Crystal, Space group, Case, Method, Remark, Result
amorphous In-Ga-Zn oxide (In:Ga:Zn = 1:3:2), -, "Ga atom (bonded to 4 O; to 5 O without the defect; 2.31 Å from the defect) at an O vacancy (charge +2; the missing O was bonded to 3 Ga and 1 Zn; nearest metals Ga at 2.1 Å, Ga at 2.3 Å, Ga at 2.3 Å, Zn at 2.4 Å and Ga at 3.0 Å)", r2SCAN, "not checked against measurements; a learned potential made the glass; without the cell's charged background, about 0.2 eV higher per unit of positive charge; with the core hole its sign may differ", initial-state contribution to the Ga 1s binding energy shift from the average over Ga atoms in the defect-free film 0.43 eV; initial-state Ga 1s core-level binding energy shift relative to the same atom in the defect-free structure 0.43 eV
low-cristobalite SiO2(101) (single-silanol coverage: 4.9 nm⁻²), -, "band of the C-C stretch of CH bonded to two C and Hf (mixed with the bend of CH bonded to two C and Hf; the higher in wavenumber of 2 such; 4 modes per cell) at the reacting site after the step O-H* + HfCp2Cl2 → O-Hf(C5H5)2Cl* + HCl, supercell cross-section 1.6 nm²", r²SCAN+rVV10, such values missed their lab check in r2SCAN+rVV10; the product may have lower forms, intensity-weighted band center in the harmonic approximation 1395 cm⁻¹; harmonic frequency of the deuterated isotopologue (D replacing H) 1365 cm⁻¹
reaction Rh(EtCp)(cod)* → Rh(cyclo[C(CHCH3)CHCHCHCH])(cod)* + H* on Rh(111) precovered with 10.2 H per nm², -, "1.57 nm² cell, cod: 1,5-cyclooctadiene", RPBE//rev-vdW-DF2, "the reactant is unbound in this method, so this means little", activation barrier relative to the adsorbed reactant 0.86 eV
a shorted capacitor of polar (Pca21) Hf0.5Zr0.5O2 (001) between RuAl(110) electrodes, -, "8 cation planes thick, ordered alloy, CsCl-type RuAl strained to fit the film, abrupt single-domain model, polarization counted from cubic fluorite, with 1 O removed for each outermost cation at its top interface, polarized away from the top interface, planes counted from the interface that the polarization points away from", r²SCAN+rVV10, not checked against measurements, local density of states at the Fermi energy in cation plane 1 0.12 per eV per cation; local density of states at the Fermi energy in cation plane 2 0.0062 per eV per cation; local density of states at the Fermi energy in cation plane 3 0.00049 per eV per cation; local density of states at the Fermi energy in cation plane 4 3.3e-05 per eV per cation; local density of states at the Fermi energy in cation plane 5 4.3e-05 per eV per cation; local density of states at the Fermi energy in cation plane 6 0.00048 per eV per cation
β-Si3N4(10-10) surface terminated with 4.5 NH2 and 4.5 NH per nm², -, "band of the umbrella of CH3 bonded to Si (3 modes per cell) at the reacting site after the step N-H* + SiMe3(NMe2) → N-SiMe3* + HNMe2, supercell cross-section 1.3 nm²", PBEsol, "not checked against measurements; the product may have lower forms; rough, from few k-points", IR intensity per cell summed over both in-plane directions 110 km/mol
a bilayer of GaSe-type GaInS2 (S-In-Ga-S from the bottom) on PtSe2 sliding from AbC AccA to AbC BaaB stacking, -, "sites lettered from the bottom, anions in capitals, strained to a common lattice", LDA, not checked against measurements; the LDA lacks long-range dispersion, interlayer binding energy (in AbC AccA stacking) 11.44 meV/Å²
HfZrO4, Pc, "N on O's site next to N on O's site, polar orthorhombic phase, Hf and Zr in alternate (001) planes, charge +1, spin 1/2, on the O site with 1 Hf and 2 Zr at a mean 2.11 Å and the O site with 1 Hf and 2 Zr at a mean 2.11 Å, about C1 symmetry, nucleus: Zr with 6 O at 2.11 to 2.34 Å and 1 N at 2.19 Å, 3.03 Å from the atom with the most spin", HSE06, -, e²qQ/h (⁹¹Zr) 22.8 MHz; η_Q 0.69; N↑ − N↓ in the atom's Voronoi cell 0.038 electrons; atomic s spin population ρ_s (PAW sphere) 0.011 electrons; p-orbital spin population in the atom's PAW sphere 0.004 electrons; integrated d spin density inside the atomic PAW sphere 0.024 electrons
single WS2 sheet, -, "one impact of a neutral 25 eV Ar atom, perpendicular impact aimed 0.49 Å off the topmost S and 1.42 Å off W 1.6 Å under the top, slab held at 0 K, depths counted downward from the highest host atom, negative above it", r²SCAN molecular dynamics, "one trajectory, not a mean", slab KE at t = 51.5 fs 9.47 eV; slab KE at t = 70.4 fs 11.73 eV; slab KE at t = 85.4 fs 8.02 eV; slab KE at t = 99 fs 4.58 eV; slab KE at t = 112.3 fs 4.02 eV; slab KE at t = 152.8 fs 8.21 eV
"In-Ga-Zn oxide (amorphous, 1:2:1 metal atomic ratio)", -, "Ga atom (bonded to 4 O; 3.98 Å from the defect) at an O vacancy holding one H (charge -1; as H on metal; the missing O was bonded to 1 In and 2 Ga; nearest metals Ga at 1.9 Å, In at 2.0 Å, Ga at 2.5 Å, Zn at 2.7 Å and In at 3.1 Å)", r2SCAN, "such values missed their lab check; a learned potential made the glass; metals trap two of the electrons, and in HSE06 such forms are almost never as stable as charge +1; includes a lasting rearrangement of the glass", C_Q(⁷¹Ga) -11.9 MHz; asymmetry parameter η of the electric field gradient tensor 0.84
amorphous Al2O3 on an amorphous SiO2 substrate, -, O atom (bonded to 3 Al at 1.74 to 1.91 Å; 3.6 Å from the defect's centre; 1.5 Å into the amorphous Al2O3 from the interface) at an O vacancy with added 2 F (charge 0; 0.2 Å into the amorphous Al2O3 from the interface) in a stack, HSE06, one small model of the interface, ground-state intrinsic atomic orbital charge q_IAO of O -0.91 e
clean wurtzite ZnO(10-10), -, "Cl atom (bonded to 2 Zn of the surface) of reacted MoO2Cl2 (split into ClMoO2 (on O and Zn) and Cl (on Zn)), coverage = 0.75/nm2", PBEsol ΔSCF on r²SCAN+rVV10 geometries, "its lab check passed, but had no case like this; other products may be lower", "Cl 2p3/2 core ionization energy (relative to the vacuum level of the surface with no adsorbate, calibrated using one experimental peak) 203.65 eV"
pristine Si(100) in the p(2×2) buckled-dimer reconstruction after an uptake of 8.5 Br atoms nm⁻², -, "recoil ejection of Br from the surface, 1.18 nm² slab at 0 K, outermost Br launched along the outward normal, 1 bond to substrate Si", HSE06 on r²SCAN geometries, the same calculation in r2SCAN missed its lab check on differences between elements' cohesive energies, neutral Br removal energy at frozen geometry 3.49 eV
Ge-Ge bond breaking by HF in aqueous germanium etching (cluster model GeH2(GeH3)-GeH3), -, "direct mechanism with no adduct intermediate, 6 additional explicit waters, etchant concentration 1 mol/L", ωB97M-V/SMD//B3LYP-D4, this method missed its lab check, "electronic energy ΔE of the prereaction complex referenced to the free reactants -35.0 kJ/mol; electronic energy of the transition state relative to the separated reactants (Ge-F forms, Ge-Ge breaks and H transfer) 110.4 kJ/mol; electronic energy change from the isolated reactants to the product complex -15.8 kJ/mol"
tetragonal HfO2, "P42/nmc, No. 137", "(100)-oriented surface, tetragonal structure, 17.9 Å slab, relaxed in the 1×1 cell, cut between atomic planes 1.79 Å apart, with Hf and O outermost on both sides, for the Hf atom 0.37 Å below the outermost atom", r2SCAN, may depend on the slab's thickness, out-of-plane displacement Δz from the bulk site (positive outward) -0.17 Å; lateral atomic relaxation from the bulk-truncated position 0.85 Å; Bader charge 2.61 e; closest Hf-O contact 2.011 Å
pristine (110) facet of GaP, -, "reaction AsH2C(CH3)3(g) → AsHC(CH3)3* + H* (dissociative adsorption; AsHC(CH3)3 goes to the Ga atom and H to the P atom) at two bonded surface atoms (bare Ga and bare P), slab area 1.25 nm² per cell", r²SCAN+rVV10, not checked against measurements, reactant adsorption energy (negative if bound) -1.08 eV; E_rxn of the product vs. separated reactants -1.13 eV
R3m γ-InSe with 3.12% P_Se (P concentration 5.3×10²⁰ cm⁻³), -, "bulk layered, fixed cell of the undoped crystal (r2SCAN+rVV10), periodic neutral dopants, lower-half site (along z) with 3 In nearest neighbors, 3m site, SOC excluded", TASK on r²SCAN+rVV10 geometries, "not checked against measurements; another form is close in energy, and other methods may prefer it", "rms hole–impurity matrix element times supercell volume at momentum transfer 0.52 Å⁻¹, 0.36 eV from the band edge 220 eV Å³"
clean InP(110) slab, -, "N atom (bonded to P and 3 In of the surface) of reacted NF3 (split into N (on In and P), 2 × F (on P) and F (on In)), coverage = 0.68/nm2", HSE06 ΔSCF on r²SCAN+rVV10 geometries, not checked against measurements; other products may be lower, XPS chemical shift of N 1s vs. N bonded to 3 F in NF3(g) -12.39 eV
Ni2Si, Pnma, W on Si's site, r2SCAN, not checked against measurements, solution energy of W relative to bulk W and bulk Si 2.93 eV
wurtzite GaN, "P63mc, No. 186", "As–Cd complex (AsN–CdGa), lowest-energy configuration for each charge state", HSE06, not checked against measurements, "hydrostatic strain-induced shift in formation energy for charge state q = 0 at ΔV/V = -1.5% 447 meV; hydrostatic strain-induced shift in formation energy for charge state q = 0 at ΔV/V = +1.5% -435 meV; strain-induced shift in formation energy under -2% in-plane biaxial strain on (001), charge state q = 0 785 meV; strain-induced shift in formation energy under +2% in-plane biaxial strain on (001), charge state q = 0 -810 meV; change in defect formation energy at -1% strain under uniaxial stress along [100] for charge state 0, most favorable orientation 99 meV; change in defect formation energy at +1% strain under uniaxial stress along [100] for charge state 0, most favorable orientation -197 meV"
reaction 2 MoH2Cp2(g) + 15/16 (CH3)2NNH2(g) → Mo2N(s) + 67/16 CpH(g) + 15/16 CH4(g) + 7/8 NH3(g), -, -, optB88-vdW//rev-vdW-DF2, "this method missed its lab check, putting depositions too far uphill", "ΔE_elec of reaction -2.07 eV; Δ_rG at 200 °C, p_i = 1 bar for every gas -4.51 eV; Δ_rG at 300 °C, p_i = 1 bar for every gas -5.02 eV; Δ_rG at 400 °C, p_i = 1 bar for every gas -5.51 eV"
"In-Ga-Zn oxide (amorphous, 1:1:4 metal atomic ratio)", -, "In atom (bonded to 5 O; to 6 O without the defect; 2.88 Å from the defect) at an O vacancy (charge +2; the missing O was bonded to 2 In and 2 Zn; nearest metals Zn at 2.2 Å, Zn at 2.2 Å, Ga at 2.7 Å, In at 2.8 Å and In at 2.9 Å)", LAK on r²SCAN geometries, "such values missed their lab check, which had only other elements; a learned potential made the glass", nuclear quadrupole interaction constant C_Q(¹¹⁵In) 219 MHz
wurtzite AlN, "P63mc, No. 186", "Si–vacancy complex (SiAl–VN), charge +1, Cs symmetry, atom: the defect's Si, with 3 N as neighbours", PBEsol at r²SCAN's lattice, -, "ω_E (stiffest axis, all other atoms clamped) 461 cm⁻¹"
"clean, distorted cubic TaN(100) surface", -, "N atom (bonded to 2 C and Hf, and to Ta of the surface; N-C 1.47 to 1.48 Å, N-Hf 2.13 Å, N-surface Ta 2.37 Å) of intact adsorbed Hf(NEtMe)4, coverage = 0.65/nm2", r²SCAN on r²SCAN+rVV10 geometries, "the thin slab distorts; the surface is metastable, as it has a lower form", Q_Bader of N (ground state) -1.29 e
"SiH3N(CH3)2(ads) → SiH2N(CH3)2(ads) + H(ads) on Si-terminated CoSi2(111), PF3-precovered at 1.8 nm⁻²", -, cell cross-section 1.12 nm^2, harmonic transition-state theory on optB88-vdW//rev-vdW-DF2, "the same calculation in rev-vdW-DF2 missed its lab check on clean surfaces' barriers; any barrier to entering the layer is left out; may be too fast, as any rise to the separated fragments isn't counted", "log10 of the reactive sticking probability at 300 °C, assuming no blocking by the layer -2.2"